* Ag4 Se5 Te1 (No. 87): WC power reflection coefficient at 589 nm 63.61 %, n at 589 nm 2.487, imaginary part of the refractive index at 589 nm 3.895, n at 193 nm 1.095, imaginary part of the refractive index at 193 nm 1.577
* In1 O3 V1 (No. 161): DFT (PBEsol) power reflection coefficient at 589 nm 17.08 %, n at 589 nm 1.982, imaginary part of the refractive index at 589 nm 0.817, n at 193 nm 1.955, imaginary part of the refractive index at 193 nm 1.374
* Cd1 Se2 Zn1 (No. 31): DFT (PBEsol) (remark: doubtful: the k-mesh, or the interpolation on it, may be too coarse) power reflection coefficient at 589 nm 25.81 %, n at 589 nm 3.036, imaginary part of the refractive index at 589 nm 0.282
* Au1 Cu2 Pd1 Sn2 (No. 74): DFT (r2SCAN) (remark: doubtful: two programs disagree under PBEsol) power reflection coefficient at 589 nm 67.40 %, imaginary part of the refractive index at 589 nm 3.737, n at 193 nm 1.080
* graphite (carbon) (No. 194), cobalt at a substitutional site (Co<sub>C</sub>) (site 1 of 2), 2.08% Co substitution: AK13 (remark: doubtful: the moment doesn't fit the electron count, so bands are partly filled on this k-mesh) power reflection coefficient at 589 nm 27.71 %, n at 589 nm 2.615, imaginary part of the refractive index at 589 nm 1.185, n at 193 nm 0.677, imaginary part of the refractive index at 193 nm 0.764
* PtSbAs (P213): TPSS power reflection coefficient at 589 nm 56.68 %, n at 589 nm 5.389, imaginary part of the refractive index at 589 nm 2.991, n at 193 nm 1.429, imaginary part of the refractive index at 193 nm 2.409
* Ca6 O8 Pt1 (No. 225), neutral lithium interstitial defect (Li<sub>i</sub>), simulation box of 30 atoms: DFT (PBEsol) power reflection coefficient at 589 nm 13.37 %, n at 589 nm 2.074, imaginary part of the refractive index at 589 nm 0.356, n at 193 nm 1.631, imaginary part of the refractive index at 193 nm 0.768
* delafossite silver aluminium oxide (No. 166): HSE06+BSE power reflection coefficient at 589 nm 18.19 %, n at 589 nm 2.487
* Al1 As3 Ga3 Sb1 (No. 8): DFT (PBEsol) power reflection coefficient at 589 nm 43.44 %, n at 589 nm 4.531, imaginary part of the refractive index at 589 nm 1.205, n at 193 nm 0.968, imaginary part of the refractive index at 193 nm 2.504
* Be3 Cu1 Se2 Te2 (No. 5): DFT (PBEsol) power reflection coefficient at 589 nm 15.92 %, n at 589 nm 2.278, imaginary part of the refractive index at 589 nm 0.303, n at 193 nm 2.216, imaginary part of the refractive index at 193 nm 2.518
* Ga1 Pd2 S3 (No. 8): DFT (PBEsol) power reflection coefficient at 589 nm 45.24 %, n at 589 nm 2.671, imaginary part of the refractive index at 589 nm 2.456, n at 193 nm 1.973, imaginary part of the refractive index at 193 nm 1.833
* In2GaN3 (P31m), neutral Ga vacancy, 36-atom cell: DFT (PBEsol) (remark: doubtful: the moment doesn't fit the electron count, so bands are partly filled on this k-mesh) power reflection coefficient at 589 nm 19.03 %, n at 589 nm 2.385, imaginary part of the refractive index at 589 nm 0.569, n at 193 nm 2.129, imaginary part of the refractive index at 193 nm 1.194